Simulation summary

[MACE-MPA-0 (machine-learned potential)] ScTiP2 in #166: softest optical mode frequency at q = 0 (negative if unstable) = 165.7 cm^-1
[AM05] Tl2ZrBr5I in I4mm: theoretical smallest valence-to-conduction band gap at the same k-point = 2.346 eV
[HSE] Na4RaP2 in R-3m, -2% uniaxial strain along [1-100] (remark: without LO-TO splitting): highest-frequency Γ mode without LO–TO splitting = 253 cm^-1
[HSE] TiAlSi in #63: theoretical Eg = 0.00 eV
[GGA-PBEsol] Ag3AlGa2O6 in #12, +1% [001] uniaxial strain (remark: doubtful): ⟨ε∞⟩ = 6.234, polarization-averaged long-wavelength refractive index = 2.497
[GGA-PBEsol] Sc2InAlN4 in #156, at 4 gigapascals (remark: doubtful: the cell's symmetry or starting geometry may have kept it from a lower structure): softest optical mode frequency at q = 0 (negative if unstable) = 86.12 cm^-1, average lattice thermal conductivity at 300 K = 31.23 W/m-K, κL perpendicular to c at 300 K = 37.75 W/m-K, lattice thermal conductivity κL along c at 300 K = 18.19 W/m-K, orientation-averaged phonon thermal conductivity at 300 K for isotopically pure material = 31.28 W/m-K
[GGA-PBEsol] RuAl7 in #69 (remark: without LO-TO splitting): highest-frequency Γ mode without LO–TO splitting = 378 cm^-1
[DFT-LDA] Cu2SnSiAs4 in #121: average volume per atom = 21.3 Å3/atom